{"formula": "Ce2UP3", "sg": "P-3m1", "xc": "r2SCAN+rVV10", "net magnetic moment μ [μ_B/atom]": 0.12}
{"formula": "TlGdZnS3", "sg": "Cmcm", "xc": "r2SCAN+rVV10", "net magnetic moment μ [μ_B/atom]": 0.00}
{"formula": "Sb1 V5", "sg": "Cmmm", "xc": "DFT (r2SCAN)", "net magnetic moment μ [μ_B/atom]": 0.10}
{"formula": "Mn1 Ra3 S6 Th1", "sg": "R-3c", "xc": "r2SCAN+rVV10", "net magnetic moment μ [μ_B/atom]": 0.00}
{"formula": "Cl7 K3 Ni2", "sg": "I4/mmm", "xc": "r2SCAN+U", "net magnetic moment μ [μ_B/atom]": 0.00}
{"formula": "Na4MnNp3Se8", "sg": "R-3m", "xc": "r2SCAN+rVV10", "net magnetic moment μ [μ_B/atom]": 0.00}
{"formula": "V2NiPt3", "sg": "Pmm2", "xc": "DFT (r2SCAN)", "net magnetic moment μ [μ_B/atom]": 0.00}
{"formula": "Cu1 K4 O7 Si2", "sg": "P-1", "xc": "r2SCAN+U", "net magnetic moment μ [μ_B/atom]": 0.00}
{"formula": "Ba1 O9 Pu2 Rb3", "sg": "Cm", "xc": "DFT (r2SCAN)", "net magnetic moment μ [μ_B/atom]": 0.00}
{"formula": "VC10N2H8F3", "sg": "I222", "xc": "r2SCAN+rVV10", "net magnetic moment μ [μ_B/atom]": 0.00}
{"formula": "Cs2CdF5", "sg": "P4/mmm", "xc": "DFT (r2SCAN)", "net magnetic moment μ [μ_B/atom]": 0.12}
{"formula": "Fe1 La2 O6 Pd1", "sg": "C2/m", "xc": "r2SCAN+U", "net magnetic moment μ [μ_B/atom]": 0.40}
{"formula": "Ti3VW", "sg": "P-1", "xc": "DFT (r2SCAN)", "net magnetic moment μ [μ_B/atom]": 0.00}
{"formula": "Co1 Ni3 Pd4", "sg": "C2/m", "xc": "DFT (r2SCAN)", "net magnetic moment μ [μ_B/atom]": 0.76}
{"formula": "Y8AuIn3", "sg": "P63mc", "xc": "DFT (r2SCAN)", "net magnetic moment μ [μ_B/atom]": 0.00}
{"formula": "Ac1 Mo1 O3", "sg": "Imma", "xc": "r2SCAN+U", "net magnetic moment μ [μ_B/atom]": 0.00}
{"formula": "ordered MnSb0.5As0.5", "sg": "P-6m2", "xc": "DFT (r2SCAN)", "net magnetic moment μ [μ_B/atom]": 1.87}
{"formula": "beta-VO(SO4)", "xc": "r2SCAN+U", "net magnetic moment μ [μ_B/atom]": 0.00}
{"formula": "Ni7Rh3", "sg": "C2/m", "xc": "DFT (r2SCAN)", "net magnetic moment μ [μ_B/atom]": 0.88}
{"formula": "TlCe2S6", "sg": "Immm", "xc": "r2SCAN+rVV10", "net magnetic moment μ [μ_B/atom]": 0.11}
{"formula": "Al6 Co1 Ir5", "sg": "Cmmm", "xc": "DFT (r2SCAN)", "net magnetic moment μ [μ_B/atom]": 0.06}
{"formula": "Am1 O10 Th4", "sg": "I4/mmm", "xc": "DFT (r2SCAN)", "net magnetic moment μ [μ_B/atom]": 0.33}
{"formula": "CeNpSe2S", "sg": "Cmcm", "xc": "r2SCAN+rVV10", "net magnetic moment μ [μ_B/atom]": 1.00}
{"formula": "Br4 K1 O1 Os1", "sg": "C2/m", "xc": "r2SCAN+rVV10", "net magnetic moment μ [μ_B/atom]": 0.00}
{"formula": "Co1 Nb1 P1", "sg": "P21/m", "xc": "DFT (r2SCAN)", "net magnetic moment μ [μ_B/atom]": 0.00}
{"formula": "In2 Mg3 Ti3", "sg": "Amm2", "xc": "DFT (r2SCAN)", "net magnetic moment μ [μ_B/atom]": 0.54}
{"formula": "F4 In1 Ti1", "sg": "C2/c", "xc": "r2SCAN+U", "net magnetic moment μ [μ_B/atom]": 0.17}
{"formula": "Nb2FeRu5B2", "sg": "P4/mbm", "xc": "DFT (r2SCAN)", "net magnetic moment μ [μ_B/atom]": 0.00}
{"formula": "Ag1 O6 Rh1 Sr2", "sg": "P21/c", "xc": "DFT (r2SCAN)", "net magnetic moment μ [μ_B/atom]": 0.40}
{"formula": "Ag2 F8 V1", "sg": "C2/m", "xc": "r2SCAN+rVV10", "net magnetic moment μ [μ_B/atom]": 0.09}
{"formula": "Cr7C3", "sg": "Pnma", "xc": "DFT (r2SCAN)", "net magnetic moment μ [μ_B/atom]": 0.00}
{"formula": "B4 Ir5 Pu2", "sg": "Fmmm", "xc": "DFT (r2SCAN)", "net magnetic moment μ [μ_B/atom]": 0.96}